Calculated properties

Crystal	Symmetry	Method	Remark	m$_{e}$* [m₀]
MgGa$_{2}$SnN$_{4}$	Pmm2	HISS	-	0.22
CsYCdCl$_{6}$	P312	r2SCAN+SOC	-	0.83
Cs2PbCl3I	I4mm	TASK	-	0.39
CaMgSe2	R3m	LDA	-	0.75
Li$_{2}$HgSiSe$_{4}$	I$\bar{4}$2m	PBEsol+U	-	0.16
ZnIn$_{2}$SnO$_{6}$	R3	PBEsol	-	0.17
Be$_{4}$Zn$_{2}$S$_{3}$Se$_{3}$	P3m1	r2SCAN	-	0.42
YWN$_{3}$	Pm	HSE06	-	0.32
H$_{2}$HgF$_{4}$	C2/m	r2SCAN+D3(BJ)	doubtful: two programs disagree under rVV10	0.65
Zr$_{2}$TiSe$_{3}$H$_{3}$I$_{3}$	Cm	rVV10	doubtful	1.04
MgIn$_{2}$SeS$_{3}$	P1	r2SCAN	-	0.25
LiCaAs	P4/nmm	r2SCAN	-	0.23
Cs$_{2}$NaInBr$_{5}$Cl	I4mm	LDA	-	0.29
Cd$_{2}$VO$_{4}$	C2/m	HSE12	-	0.38
Na$_{2}$LiNb$_{3}$O$_{6}$	Cm	LMBJ	doubtful	1.70
calcium pyrovanadate	C2/m	r2SCAN	doubtful	2.10
calcium metaniobate	C2/m	r2SCAN+D3(BJ)-ATM	-	1.22
Ca$_{2}$ZrTiN$_{4}$	P4mm	PBEsol	doubtful	0.29
ZnAg2SiS4	Pmn21	r2SCAN+D3(BJ)	-	0.23
KCdIrH$_{6}$	F$\bar{4}$3m	r2SCAN	-	1.13
InSbS3	Cmc21	rVV10	-	0.32
SrCd2F6	P-31m	PBEsol	-	0.55
KGaSSe	C2/m	r2SCAN+rVV10	-	0.94
B$_{3}$N$_{2}$P	C222	GFN1-xTB (tight binding)	-	0.58
Ba$_{2}$Cd$_{2}$O$_{2}$SeTe	P3m1	SOGGA	-	0.19
magnesium chromate	P2$_{1}$/c	PBEsol	-	4.08
Zn$_{3}$Mg$_{2}$STe$_{4}$	R3m	r2SCAN+rVV10	-	0.18
Mg$_{2}$CdZnSe$_{4}$	Amm2	r2SCAN	-	0.17
Sr$_{2}$Sb$_{2}$O$_{2}$S$_{3}$	C2/m	PBEsol+D3(BJ)	-	0.35
GaAlB$_{2}$N$_{4}$	Pm	r2SCAN	doubtful	0.77
KHgBiBr$_{3}$Cl$_{3}$	P1	r2SCAN	-	0.84
Mg$_{3}$HgS$_{4}$	Cmmm	rMGGAC	-	0.28